Calculated properties

SiH₃F* dissociation to SiH₂F* + H* at the (111) surface of iridium / r2SCAN+rVV10//rev-vdW-DF2 (remark: the same calculation in rev-vdW-DF2 missed its lab check; it probably has a faster way to split; no saddle, as the path falls straight to the products; a reactant or product has no intact minimum; further bonds break past the saddle) / energy of the proposed path's top relative to the gas-phase reactant: -3.07 eV
surface dissociation step I2(ad) → 2 I(ad) on cobalt(0001) / RPBE//rev-vdW-DF2 (remark: no saddle, as the path falls straight to the products; a reactant or product has no intact minimum) / energy of the proposed path's top relative to the gas-phase reactant: -0.89 eV
the reaction Mo((CH3)3CN)2(N(CH3)2)2* → Mo((CH3)3CN)2(N(CH3)2)* + N(CH3)2* on Mo(110) precovered with 1.1 (CH3)3CN per nm², 1.75 nm² cell / r2SCAN+rVV10//rev-vdW-DF2 (remark: the same calculation in rev-vdW-DF2 missed its lab check on clean surfaces' barriers; the barrier may be far too high, as the top wasn't joined to the reactant; no saddle, as the path falls straight to the products) / energy of the proposed path's top relative to the gas-phase reactant: -4.41 eV
the reaction SiClI3* → SiClI2* + I* on Si/Ti-terminated C54-TiSi2(131) (axes a < b < c) / r2SCAN+rVV10//rev-vdW-DF2 (remark: the same calculation in rev-vdW-DF2 missed its lab check; it probably has a faster way to split; no saddle, as the path falls straight to the products; a reactant or product has no intact minimum) / energy of the proposed path's top relative to the gas-phase reactant: -2.73 eV
HCl* + * → Cl* + H* on N/Ti-terminated TiN(100), with * a surface site / rev-vdW-DF2 (remark: this method missed its lab check; no saddle, as the path falls straight to the products; a reactant or product has no intact minimum) / energy of the proposed path's top relative to the gas-phase reactant: -0.28 eV
RhCl(PF₃)₂(ads) → RhCl(PF₃)(ads) + PF₃(ads) on Cl-covered Rh(111), initial Cl coverage 2.5 atoms nm⁻², cell cross-section 1.57 nm^2 / optB88-vdW//rev-vdW-DF2 (remark: the same calculation in rev-vdW-DF2 missed its lab check on clean surfaces' barriers; no saddle, as the path falls straight to the products) / energy of the proposed path's top relative to the gas-phase reactant: -3.42 eV
the reaction O2* → 2 O* on Ru(0001) precovered with 1.9 acac per nm², 1.59 nm² cell, acac: acetylacetonate / r2SCAN+rVV10//rev-vdW-DF2 (remark: the same calculation in rev-vdW-DF2 missed its lab check on clean surfaces' barriers; any barrier to entering the layer is left out; no saddle, as the path falls straight to the products) / energy of the proposed path's top relative to the gas-phase reactant: -2.19 eV
the reaction I2* → 2 I* on Al/Sc-terminated Al3Sc(111) / optB88-vdW//rev-vdW-DF2 (remark: the same calculation in rev-vdW-DF2 missed its lab check; no saddle, as the path falls straight to the products; a reactant or product has no intact minimum) / energy of the proposed path's top relative to the gas-phase reactant: -1.77 eV
the reaction SiBrCl3* → SiBrCl2* + Cl* on Sc/Si-terminated ScSi(010) (axes c < a < b) / rev-vdW-DF2 (remark: this method missed its lab check; it probably has a faster way to split; no saddle, as the path falls straight to the products; a reactant or product has no intact minimum) / energy of the proposed path's top relative to the gas-phase reactant: -0.48 eV
elementary step Al(C₂H₅)₃* → Al(C₂H₅)₂* + C₂H₅* over the Al termination of RuAl(100) covered by an additional 14.9 Al atoms per nm², cell cross-section 1.07 nm^2 / rev-vdW-DF2 (remark: this method missed its lab check on clean surfaces' barriers; the layer is metastable; no saddle, as the path falls straight to the products; the top lies below the separated reactants or products) / energy of the proposed path's top relative to the gas-phase reactant: -1.23 eV
the reaction Al(CH3CH(CH2)CH3)3* → Al(CH3CH(CH2)CH3)2* + CH3CH(CH2)CH3* on Al-terminated θ-CuAl2(001) precovered with 1.6 CH3CH(CH2)CH3 per nm², 1.83 nm² cell / r2SCAN+rVV10//rev-vdW-DF2 (remark: the same calculation in rev-vdW-DF2 missed its lab check on clean surfaces' barriers; counts from the reactant's rearranged layer; the top may be too high, as its layer is in a higher form than the reactant's; no saddle, as the path falls straight to the products) / energy of the proposed path's top relative to the gas-phase reactant: -1.42 eV
the reaction Si2H6* → 2 SiH3* on Si-terminated TaSi2(10-12) / r2SCAN+rVV10//rev-vdW-DF2 (remark: the same calculation in rev-vdW-DF2 missed its lab check; it probably has a faster way to split; no saddle, as the path falls straight to the products) / energy of the proposed path's top relative to the gas-phase reactant: -1.37 eV